Simulation summary

| Compound | System | Functional | Remark | Result |
|---|---|---|---|---|
| Ta₃AlC₂(0001) grown on TiC(100) | - | r2SCAN+rVV10 | - | ideal work of separation 4.42 J/m2; shortest distance across the interface 2.23 Å; interfacial contact potential 0.46 eV |
| Ga₀.₆Ge₀.₄O₁.₂₄N₀.₃₁/GaN insulator-semiconductor interface | - | r2SCAN with hybrid band edges | a learned potential made the glass; this method failed a lab check: barrier for electrons | conduction-band offset ΔEc (Ga₀.₆Ge₀.₄O₁.₂₄N₀.₃₁ minus GaN) 0.527 eV |
| Ba₂Nb₅O₉(001)/AlInAs₂(001) [zincblende (100)] | - | r2SCAN+rVV10 with HSE06 band edges | this method failed a lab check: a barrier's change between two metals on one substrate | Schottky barrier height for electrons 0.17 eV; Schottky barrier height for holes 1.23 eV |
| In in Pt at 850 K | - | r²SCAN | - | minimum segregation energy -0.440 eV; volume change per dissolved impurity atom 3.463 Å^3 |
| Be_Ge or Be_Si at the Si₀.₅Ge₀.₅/Si(111) interface | 1.95 x 10^14 cm^-2 | HSE | the alloy is an ordered stand-in | E(impurity at interface) − E(impurity in bulk Si) -0.65 eV; interface segregation energy with respect to a bulk-like site in Si₀.₅Ge₀.₅ 0.06 eV; dopant energy difference (Si₀.₅Ge₀.₅ interior minus Si interior) -0.71 eV |
| WC(101̄0) grown on ZnRh₂O₄(110) | - | r2SCAN+rVV10 | this method failed a lab check: work of separation | ideal work of separation 2.93 J/m2 |
| SiS₂(010) on SrMoO₄(001) | - | r2SCAN+rVV10 with HSE06 band edges | - | VBM of SiS₂ relative to SrMoO₄ 0.94 eV; CBM of SiS₂ relative to SrMoO₄ -0.37 eV |
| SrF₂(111) grown on bcc W(110) | - | r2SCAN+rVV10 | an idealized interface; this method failed its lab check | clamped-ion inverse interface capacitance 0.1 m²/F; extra SiO₂-equivalent thickness with electronic screening only 0.0 Å |
| GaSe on MoSe2 | - | HSE06 with r2SCAN's spin-orbit shift | - | calculated band gap of MoSe₂ 1.795 eV; calculated band gap of GaSe 2.983 eV |
| GaS/SiH bilayer | - | r2SCAN+rVV10 with HSE06 band edges | - | CBM of GaS relative to SiH -0.872 eV |
| V₅Si₃(101) grown on Ti₅Al₂C₃(0001) | - | r2SCAN+rVV10 | - | ideal work of separation 4.25 J/m2; shortest distance across the interface 2.46 Å; interfacial contact potential -0.46 eV |
| Cr(110) grown on Sc₂Si₂O₇(010) | - | r2SCAN+rVV10 | this method failed a lab check: work of separation | ideal work of separation 1.49 J/m2 |
| the interface of NiGe(101) on Ge(111) | - | r²SCAN | an idealized interface; this method failed its lab check | ΦBn 0.25 eV; barrier height for hole injection from the contact 0.11 eV |
| VSb₂ deposited on 6H-SiC(0001) | - | r2SCAN with HSE06 band edges | this method failed its lab check | Schottky barrier height for electrons 0.75 eV; Schottky barrier height for holes 2.16 eV |
| hexagonal NbN(101̄0) grown on K₂SiF₆(111) | - | r2SCAN+rVV10 | - | shortest distance across the interface 2.91 Å; interface dipole Δ 0.53 eV |
| Rb₂HgO₂(001) on Ca₃WO₆(001) | - | r2SCAN+rVV10 with HSE06 band edges | - | VBM of Rb₂HgO₂ relative to Ca₃WO₆ -0.39 eV; CBM of Rb₂HgO₂ relative to Ca₃WO₆ -1.61 eV |
| CuGaS₂(101) grown on HoAuSn(110) | - | r2SCAN+rVV10 | - | ideal work of separation 1.36 J/m2; shortest distance across the interface 2.47 Å; interface dipole Δ 0.98 eV |
| Ba₀.₅Ca₀.₅SnO₃–PbTiO₃ heterointerface (substrate: Ba₀.₅Ca₀.₅SnO₃(001)) | - | a dielectric-dependent hybrid + SOC | this method failed a lab check: barrier for electrons | CBM of PbTiO₃ relative to Ba₀.₅Ca₀.₅SnO₃ 0.098 eV |
| Fmmm Rb2P3(011) on I4/mmm K2HgO2(001) | - | r2SCAN+rVV10 | - | ideal work of separation 0.28 J/m2; shortest distance across the interface 2.55 Å; interface dipole Δ 0.03 eV |
| Ba on BAs(110) | - | r2SCAN with HSE06 band edges | this method failed a lab check: a barrier's change between two contacts on one III–V crystal; this method failed a lab check: a barrier's change between two nitrides or other such compounds on Si or Ge | Schottky barrier height for electrons 1.42 eV; Schottky barrier height for holes 0.34 eV |
| P63/mmc InSe(0001) on Ia-3 Dy2O3(110) | - | r2SCAN+rVV10 | - | ideal work of separation 0.41 J/m2; shortest distance across the interface 2.95 Å; interface dipole Δ 0.31 eV |
| Pd(001)/SnO₂(100) (rutile type) interface | - | r2SCAN+rVV10 | - | interfacial separation 1.63 Å |
| substitutional In on the Al or Ga site at the AlAs/GaAs(001) heterointerface | 0.78 x 10^14 cm^-2 | r²SCAN | - | interface segregation energy with respect to a bulk-like site in GaAs -0.05 eV; interface segregation energy with respect to a bulk-like site in AlAs 0.02 eV; band offset shift (AlAs − GaAs) 0.01 eV |
| hexagonal Co(0001)/hexagonal MoTe₂(0001) | - | r2SCAN+rVV10 with HSE06 band edges | this method failed a lab check: a barrier's change between two metals on one substrate | Schottky barrier height for electrons 0.42 eV; Schottky barrier height for holes 0.79 eV |